DFT results

crystal; space group; case; method; remark; result
NbCo; P63/mmc, #194; V_Nb× defect (6-fold site), calculated in a cell of 36 atoms; r²SCAN; -; density of states within about 0.4 eV of the Fermi level 1.103 states/eV per atom
Ba2PdCuAl6; R-3m, #166; Sr_Ba defect, 1/8 substitution; r2SCAN+D3(BJ)-ATM; -; density of states within about 0.4 eV of the Fermi level 0.267 states/eV per atom
SrMg3Ag2; P6/mmm; neutral Sr vacancy, 36-atom cell; HSE; -; density of states within about 0.4 eV of the Fermi level 0.432 states/eV per atom
AlB2-type chromium diboride; P6/mmm, #191; Ga_Cr defect, 1/8 substitution; GGA-PBEsol; -; "density of states within about 0.4 eV of the Fermi level 0.606 states/eV per atom; spin polarisation near the Fermi level 40.21 %; net spin moment of the cell 7.889 μB; largest spin moment on one atom 1.189 μB"
MgYIr4; F-43m; neutral Mg-on-Ir antisite, 24-atom cell; r²SCAN; -; density of states within about 0.4 eV of the Fermi level 0.643 states/eV per atom
Ti10Si7; P-31m, #162; O_i× defect, calculated in a cell of 34 atoms; HSE; -; density of states within about 0.4 eV of the Fermi level 0.421 states/eV per atom
Y2GaSi2; P4/mbm, #127; -; mBEEF; -; density of states within about 0.4 eV of the Fermi level 0.349 states/eV per atom
Ba2SrAg2; P4/mbm, #127; -; rev-vdW-DF2; -; density of states within about 0.4 eV of the Fermi level 0.785 states/eV per atom
Mo3VS3Se5; P3m1, #156; Ti_Mo defect (site 1 of 3), 1/9 substitution; r²SCAN; -; "density of states within about 0.4 eV of the Fermi level 0.309 states/eV per atom; spin polarisation near the Fermi level -5.88 %; largest spin moment on one atom 1.062 μB"
L12 MnNi3; -; As_Ni defect, 1/24 substitution; GGA-PBEsol; -; "density of states within about 0.4 eV of the Fermi level 0.981 states/eV per atom; spin polarisation near the Fermi level 19.16 %; largest spin moment on one atom 3.147 μB"
CoAl7; P2/m; Ge substituting for Al (site 2 of 5), 7.14% Ge; r²SCAN; -; density of states within about 0.4 eV of the Fermi level 0.408 states/eV per atom
hexagonal titanium diboride; -; -; MS-B86bl; -; density of states within about 0.4 eV of the Fermi level 0.141 states/eV per atom
HfRhAs; Pnma, #62; -; r²SCAN; doubtful; density of states within about 0.4 eV of the Fermi level 0.209 states/eV per atom
Y2VIr3; R-3m; neutral Ir vacancy, 24-atom cell; HSE; -; density of states within about 0.4 eV of the Fermi level 0.447 states/eV per atom
CoRh2Se4; Fd-3m, #227; -; HSE; -; density of states within about 0.4 eV of the Fermi level 0.519 states/eV per atom
TaW; P-1; -; HSE; -; density of states within about 0.4 eV of the Fermi level 0.605 states/eV per atom